First-principles data

| Compound | Case | Functional | Remark | Lattice relaxation energy in charge state 0, starting from the relaxed structure of charge state -1 [eV] | Huang–Rhys factor S for relaxation in charge state 0 from the geometry of charge state -1 | Effective vibrational quantum ħΩ at charge 0 along the generalized coordinate Q between charge states 0 and -1 [meV] | Lattice relaxation energy in charge state -1, starting from the relaxed structure of charge state 0 [eV] | Huang–Rhys factor S for relaxation in charge state -1 from the geometry of charge state 0 | Effective vibrational quantum ħΩ at charge -1 along the generalized coordinate Q between charge states 0 and -1 [meV] |
|---|---|---|---|---|---|---|---|---|---|
| m-hafnium dioxide | substitutional phosphorus impurity at the hafnium site (P_Hf), net spin 1 μB at charge 0 and 0 μB at charge -1 | HISS | one charge is never the lowest (negative U); such values missed their lab check | 1.39 | 28 | 45 | 1.52 | 30 | 46 |